Calculated properties

Q: What does DFT (PBE) give for a two-dimensional structure of BiSb₃SeS₃Te₂ (remark: doubtful)?
A: The E_vac − E_CBM is 4.7 eV.

Q: What does vdW-DF-cx give for a (112̄0)-oriented trigonal GaBN₂ surface in P3m1, no. 156 (7.2 Å thick)?
A: The E_vac − E_CBM is 3.2 eV.